gas-phase dissociative electron attachment e⁻ + HfCl3(NEt2) → HfCl3⁻ + NEt2 / ωB97M-V//ωB97X-D3(BJ) (remark: not checked against measurements) / thermochemical threshold energy at 0 K 2.88 eV
gas-phase dissociative attachment (e + SnH$_{2}$(NH$_{2}$)$_{2}$ → NH$_{2}$⁻ + SnH$_{2}$(NH$_{2}$)) / PBE0-D3(BJ)//ωB97X-D3(BJ) (remark: not checked against measurements) / thermochemical threshold energy at 0 K 2.45 eV
gas-phase dissociative ionization e⁻ + Si(nPr)(OMe) → Si(OMe) + nPr⁺ (rearranged) + 2 e⁻ / r2SCAN-D4//ωB97X-D3(BJ) (remark: not checked against measurements) / thermochemical threshold energy at 0 K 9.96 eV
reaction NbF$_{5}$(PH$_{3}$)(g) + e⁻ → NbF$_{4}$(PH$_{3}$)⁺(g) + F⁻(g) + e⁻ / ωB97M-V//ωB97X-D3(BJ) (remark: not checked against measurements) / thermochemical threshold energy at 0 K 9.31 eV
Cl-atom loss on electron ionization of gaseous WFCl (products: WF⁺ + Cl + 2 e⁻) / ωB97M-V//ωB97X-D3(BJ) (remark: not checked against measurements; a ground state's spin is unsure) / thermochemical threshold energy at 0 K 13.03 eV
electron ionization of gaseous Mo(C$_{6}$H$_{6}$)(CO)$_{2}$ with neutral loss of Mo(C$_{6}$H$_{6}$)(CO) to leave CO⁺ and 2 free electrons / r2SCAN-D4//ωB97X-D3(BJ) (remark: not checked against measurements) / thermochemical threshold energy at 0 K 16.20 eV
reaction InF(OH)$_{2}$(g) + e⁻ → In(OH)$_{2}$⁺(g) + F⁻(g) + e⁻ / ωB97M-V//ωB97X-D3(BJ) (remark: not checked against measurements) / thermochemical threshold energy at 0 K 8.95 eV
the gas-phase dissociative electron attachment e⁻ + CrCl2 → CrCl + Cl⁻ / CCSD(T)//ωB97X-D3(BJ) (remark: not checked against measurements) / thermochemical threshold energy at 0 K 0.40 eV
loss of Br⁻ from SnClBr$_{2}$ on gas-phase electron attachment to leave neutral SnClBr / PBE0-D3(BJ)//ωB97X-D3(BJ) (remark: not checked against measurements) / thermochemical threshold energy at 0 K -1.77 eV
the gas-phase dissociative electron attachment e⁻ + PtBr2(CO) → PtBr(CO)⁻ + Br / B2GP-PLYP-D3(BJ)//ωB97X-D3(BJ) (remark: not checked against measurements) / thermochemical threshold energy at 0 K -1.59 eV
gas-phase ion-pair formation e⁻ + SiMe(OEt) → Si(OEt)⁺ + CH3⁻ + e⁻ / r2SCAN-D4//ωB97X-D3(BJ) (remark: not checked against measurements) / thermochemical threshold energy at 0 K 9.28 eV
loss of Cl⁻ from WCl(OH) on gas-phase electron attachment to leave neutral W(OH) / r2SCAN-D4//ωB97X-D3(BJ) (remark: not checked against measurements; a ground state's spin is unsure) / thermochemical threshold energy at 0 K 1.29 eV